Calculated properties

GGA-PBEsol predicts that ordered TiIn$_{0.8}$Ga$_{0.2}$ (space group P4/mmm, tetragonal) has an elastic stiffness c33 of 166.4 GPa, an elastic stiffness c44 of 91.14 GPa, an isotropic Poisson ratio (VRH) of 0.263, a speed of sound (longitudinal, polycrystalline) of 5.245 km s⁻¹, a transverse wave speed c$_T$ in a polycrystalline solid of 2.975 km s⁻¹ and a Debye temperature from elastic constants of 377.6 K. GGA-PBEsol gives CaLa2O2 (space group I4/mmm) an elastic stiffness c33 of 35.08 GPa, an elastic stiffness c44 of 8.03 GPa, an isotropic Poisson ratio (VRH) of 0.276, a speed of sound (longitudinal, polycrystalline) of 3.640 km s⁻¹, a transverse wave speed c$_T$ in a polycrystalline solid of 2.025 km s⁻¹ and a Debye temperature from elastic constants of 216.4 K. GGA-PBEsol predicts that HfZrCS (space group R3m, rhombohedral) has an elastic stiffness c33 of 350.2 GPa, an elastic stiffness c44 of 154.6 GPa, an isotropic Poisson ratio (VRH) of 0.211, a speed of sound (longitudinal, polycrystalline) of 6.398 km s⁻¹, a transverse wave speed c$_T$ in a polycrystalline solid of 3.873 km s⁻¹ and a Debye temperature from elastic constants of 519.8 K. GGA-PBEsol gives Zr$_3$RuLi$_2$ (space group P4/mmm, tetragonal) an elastic stiffness c33 of 87.60 GPa, an elastic stiffness c44 of 43.25 GPa, an isotropic Poisson ratio (VRH) of 0.325, a speed of sound (longitudinal, polycrystalline) of 4.565 km s⁻¹, a transverse wave speed c$_T$ in a polycrystalline solid of 2.324 km s⁻¹ and a Debye temperature from elastic constants of 297.7 K. r²SCAN gives Pd6AgBi (space group P4/mmm) an elastic stiffness c33 of 172.5 GPa, an elastic stiffness c44 of 52.75 GPa, an isotropic Poisson ratio (VRH) of 0.404, a speed of sound (longitudinal, polycrystalline) of 3.977 km s⁻¹, a transverse wave speed c$_T$ in a polycrystalline solid of 1.594 km s⁻¹ and a Debye temperature from elastic constants of 212.0 K. GGA-PBEsol gives ScCu$_5$ (space group P6/mmm, hexagonal) an elastic stiffness c33 of 241.0 GPa, an elastic stiffness c44 of 50.34 GPa and an isotropic Poisson ratio (VRH) of 0.325. GGA-PBEsol gives CaYSn2 (space group P4/mmm) an elastic stiffness c33 of 102.9 GPa, an elastic stiffness c44 of 31.54 GPa and an isotropic Poisson ratio (VRH) of 0.285. r²SCAN gives YAgS$_2$ (space group P$\bar{4}$2$_1$m, tetragonal) an elastic stiffness c33 of 100.5 GPa, an elastic stiffness c44 of 32.55 GPa, an isotropic Poisson ratio (VRH) of 0.301, a speed of sound (longitudinal, polycrystalline) of 4.818 km s⁻¹, a transverse wave speed c$_T$ in a polycrystalline solid of 2.568 km s⁻¹ and a Debye temperature from elastic constants of 305.4 K. GGA-PBEsol predicts that CaFeCoC$_2$ (space group I$\bar{4}$m2, tetragonal) has an elastic stiffness c33 of 185.6 GPa, an elastic stiffness c44 of 42.14 GPa and an isotropic Poisson ratio (VRH) of 0.252. GGA-PBEsol gives Ca$_2$PtAl$_3$ (space group R$\bar{3}$m, rhombohedral) an elastic stiffness c33 of 166.0 GPa, an elastic stiffness c44 of 53.26 GPa and an isotropic Poisson ratio (VRH) of 0.232. HSE gives Sc$_2$InAlC (space group P4/mmm, tetragonal) an elastic stiffness c33 of 194.6 GPa, an elastic stiffness c44 of 107.2 GPa and an isotropic Poisson ratio (VRH) of 0.187. GGA-PBEsol predicts that La$_2$PdAl$_6$ (space group P$\bar{3}$m1, trigonal) has an elastic stiffness c33 of 113.7 GPa, an elastic stiffness c44 of 46.69 GPa, an isotropic Poisson ratio (VRH) of 0.293, a speed of sound (longitudinal, polycrystalline) of 5.109 km s⁻¹, a transverse wave speed c$_T$ in a polycrystalline solid of 2.762 km s⁻¹ and a Debye temperature from elastic constants of 337.0 K. GGA-PBEsol gives Cd$_3$In$_2$O$_6$ (space group R3m, rhombohedral) an elastic stiffness c33 of 182.6 GPa, an elastic stiffness c44 of 21.47 GPa and an isotropic Poisson ratio (VRH) of 0.408. GGA-PBEsol predicts that Y$_2$Pt$_4$AgAl$_3$ (space group P$\bar{4}$m2, tetragonal) has an elastic stiffness c33 of 179.9 GPa, an elastic stiffness c44 of 37.92 GPa and an isotropic Poisson ratio (VRH) of 0.380. GGA-PBEsol gives La2Sc2Ge2N (space group I4/mmm) an elastic stiffness c33 of 154.0 GPa, an elastic stiffness c44 of 34.27 GPa, an isotropic Poisson ratio (VRH) of 0.244, a speed of sound (longitudinal, polycrystalline) of 5.146 km s⁻¹, a transverse wave speed c$_T$ in a polycrystalline solid of 2.994 km s⁻¹ and a Debye temperature from elastic constants of 356.1 K. r²SCAN predicts that Mn8Si (space group I4/mmm) has an elastic stiffness c33 of 357.2 GPa, an elastic stiffness c44 of 194.0 GPa, an isotropic Poisson ratio (VRH) of 0.342, a speed of sound (longitudinal, polycrystalline) of 7.208 km s⁻¹, a transverse wave speed c$_T$ in a polycrystalline solid of 3.533 km s⁻¹ and a Debye temperature from elastic constants of 538.3 K. GGA-PBEsol gives RuNbO4 (space group P-421m) an elastic stiffness c33 of 398.1 GPa, an elastic stiffness c44 of 109.8 GPa, an isotropic Poisson ratio (VRH) of 0.322, a speed of sound (longitudinal, polycrystalline) of 8.001 km s⁻¹, a transverse wave speed c$_T$ in a polycrystalline solid of 4.102 km s⁻¹ and a Debye temperature from elastic constants of 616.3 K. GGA-PBEsol gives Cs2GeCl4Br2 (space group I4/mmm) an elastic stiffness c33 of 16.02 GPa, an elastic stiffness c44 of 8.01 GPa, an isotropic Poisson ratio (VRH) of 0.268, a speed of sound (longitudinal, polycrystalline) of 2.318 km s⁻¹, a transverse wave speed c$_T$ in a polycrystalline solid of 1.304 km s⁻¹ and a Debye temperature from elastic constants of 138.1 K. GGA-PBEsol predicts that ZrNi$_2$Sn (space group P6$_3$/mmc, hexagonal) has an elastic stiffness c33 of 245.5 GPa, an elastic stiffness c44 of 72.04 GPa, an isotropic Poisson ratio (VRH) of 0.308, a speed of sound (longitudinal, polycrystalline) of 5.429 km s⁻¹, a transverse wave speed c$_T$ in a polycrystalline solid of 2.861 km s⁻¹ and a Debye temperature from elastic constants of 381.5 K. In the lab, ZrNi2Sn (Heusler, Fm-3m) shows a Debye temperature of 318 K. AM05 gives MgTl$_2$SiSe$_4$ (space group I$\bar{4}$2m, tetragonal) an elastic stiffness c33 of 73.79 GPa, an elastic stiffness c44 of 8.86 GPa, an isotropic Poisson ratio (VRH) of 0.312, a speed of sound (longitudinal, polycrystalline) of 2.645 km s⁻¹, a transverse wave speed c$_T$ in a polycrystalline solid of 1.381 km s⁻¹ and a Debye temperature from elastic constants of 153.6 K. GGA-PBEsol predicts that BaCuSe$_2$ (space group P4/nmm, tetragonal) has an elastic stiffness c33 of 86.69 GPa, an elastic stiffness c44 of 16.98 GPa, an isotropic Poisson ratio (VRH) of 0.324, a speed of sound (longitudinal, polycrystalline) of 3.620 km s⁻¹, a transverse wave speed c$_T$ in a polycrystalline solid of 1.847 km s⁻¹ and a Debye temperature from elastic constants of 212.5 K. SOGGA gives Ti2CrAg (space group P4/mmm) an elastic stiffness c33 of 162.8 GPa, an elastic stiffness c44 of 39.88 GPa and an isotropic Poisson ratio (VRH) of 0.372. HSE gives Co2ZrSi2 (space group I4/mmm) an elastic stiffness c33 of 373.8 GPa, an elastic stiffness c44 of 138.1 GPa, an isotropic Poisson ratio (VRH) of 0.229, a speed of sound (longitudinal, polycrystalline) of 7.607 km s⁻¹, a transverse wave speed c$_T$ in a polycrystalline solid of 4.512 km s⁻¹ and a Debye temperature from elastic constants of 631.0 K. GGA-PBEsol gives RuPb$_8$ (space group P$\bar{6}$2m, hexagonal) an elastic stiffness c33 of 65.97 GPa, an elastic stiffness c44 of 16.34 GPa, a maximum phonon frequency at Γ (simulation cell) of 142.1 cm-1, an isotropic Poisson ratio (VRH) of 0.393, a speed of sound (longitudinal, polycrystalline) of 2.337 km s⁻¹ and a transverse wave speed c$_T$ in a polycrystalline solid of 0.982 km s⁻¹. GGA-PBEsol predicts that SrNi$_4$Ga$_2$ (space group I4/mcm, tetragonal) has an elastic stiffness c33 of 228.7 GPa, an elastic stiffness c44 of 29.83 GPa, an isotropic Poisson ratio (VRH) of 0.372, a speed of sound (longitudinal, polycrystalline) of 4.707 km s⁻¹, a transverse wave speed c$_T$ in a polycrystalline solid of 2.123 km s⁻¹ and a Debye temperature from elastic constants of 291.2 K. GGA-PBEsol gives HfAg$_4$Zn$_5$ (space group P4/mmm, tetragonal) an elastic stiffness c33 of 133.0 GPa, an elastic stiffness c44 of 73.94 GPa, an isotropic Poisson ratio (VRH) of 0.352, a speed of sound (longitudinal, polycrystalline) of 4.106 km s⁻¹, a transverse wave speed c$_T$ in a polycrystalline solid of 1.964 km s⁻¹ and a Debye temperature from elastic constants of 263.3 K. GGA-PBEsol predicts that IrCoNi$_2$Al$_4$ (space group I4mm, tetragonal) has an elastic stiffness c33 of 214.9 GPa, an elastic stiffness c44 of 131.5 GPa, an isotropic Poisson ratio (VRH) of 0.341, a speed of sound (longitudinal, polycrystalline) of 5.903 km s⁻¹, a transverse wave speed c$_T$ in a polycrystalline solid of 2.898 km s⁻¹ and a Debye temperature from elastic constants of 421.8 K. r²SCAN gives K$_2$MgSnS$_4$ (space group I$\bar{4}$2m, tetragonal) an elastic stiffness c33 of 95.63 GPa, an elastic stiffness c44 of 12.75 GPa, an isotropic Poisson ratio (VRH) of 0.245, a speed of sound (longitudinal, polycrystalline) of 4.170 km s⁻¹, a transverse wave speed c$_T$ in a polycrystalline solid of 2.423 km s⁻¹ and a Debye temperature from elastic constants of 273.5 K. GGA-PBEsol predicts that Ba$_2$Ag (space group P$\bar{3}$m1, trigonal) has an elastic stiffness c33 of 15.67 GPa, an elastic stiffness c44 of 4.74 GPa, an isotropic Poisson ratio (VRH) of 0.312, a speed of sound (longitudinal, polycrystalline) of 2.015 km s⁻¹, a transverse wave speed c$_T$ in a polycrystalline solid of 1.053 km s⁻¹ and a Debye temperature from elastic constants of 96.09 K. GGA-PBEsol predicts that NiZnGa (space group P4$_2$/mmc, tetragonal) has an elastic stiffness c33 of 257.5 GPa, an elastic stiffness c44 of 58.64 GPa and an isotropic Poisson ratio (VRH) of 0.298. rVV10 gives Ni$_5$SiSe$_2$ (space group I4/mmm, tetragonal) an elastic stiffness c33 of 71.65 GPa, an elastic stiffness c44 of 30.43 GPa and an isotropic Poisson ratio (VRH) of 0.231. rev-vdW-DF2 gives CaInGe (space group P63/mmc) an elastic stiffness c33 of 46.79 GPa, an elastic stiffness c44 of 32.30 GPa and an isotropic Poisson ratio (VRH) of 0.263.